With r2SCAN molecular dynamics, we obtain for one impact of a neutral 25 eV Kr atom on clean m-HfO₂(1̄11) (along the surface normal, aiming point 0.1 Å from the uppermost Hf atom, trajectory missing O at the top by 1.69 Å and Hf 0.9 Å below the top by 0.10 Å, 0 K slab) (remark: one trajectory, not a mean) a max. Kr depth relative to the highest host atom (positive below, negative above) of -0.68 angstrom, a projectile–Hf distance of closest approach of 1.71 angstrom and a projectile–O distance of closest approach of 2.15 angstrom.